Computed values

crystal, space group, system, theory, remark, result
cubic Y₂CoZn, Fm3̄m, "neutral antisite zinc on the yttrium sublattice, 32-atom cell", LDA (VWN), -, "near-Fermi-level density of states (DOS, window half-width ≈ 0.4 eV) 0.806 states/eV per atom; total spin moment per cell 0.000 Bohr magnetons; maximum site-projected spin moment 0.000 Bohr magnetons"
Sc4ZrRh5, P4/mmm, -, HSE, doubtful: it includes the strain energy of another functional's geometry, formation energy -1.19 eV atom⁻¹
Fe2MnSnN, P4/mmm, -, PET-OMat-S (machine-learned potential), -, Voigt–Reuss–Hill shear modulus 55.74 GPa; polycrystalline Young's modulus (Hill) 135.8 GPa; elastic stiffness c11 179.9 GPa; elastic stiffness c12 59.12 GPa; elastic stiffness c13 31.37 GPa; elastic stiffness c33 133.2 GPa
monoclinic SrAgVTe₃, P2₁/m, -, r²SCAN, -, "near-Fermi-level density of states (DOS, window half-width ≈ 0.4 eV) 0.466 states/eV per atom; degree of spin polarisation around EF 79.52 %; maximum site-projected spin moment 2.244 Bohr magnetons"
rhombohedral Zr₃NbC₂N₂, R3̄m, "neutral antisite zirconium on the niobium sublattice, 32-atom cell, from the pure elements", PET-OMat-S (machine-learned potential), -, E_f -0.74 eV
ErCrO4, I41/a, "(001) surface, 5.6 Å film", GGA-PBEsol, -, calculated bandgap energy 0.00 eV
Mg2Sc6N, Fm-3m, "(111) surface, 10.4 Å film", HISS, doubtful: it includes the strain energy of another functional's geometry, surface energy σ 1.29 J/m2
monoclinic lead metastannate (PbSnO₃), C2/c, "neutral tin-site vacancy (site 1 of 2), 40-atom cell, from the pure elements", r²SCAN, -, E_f 6.66 eV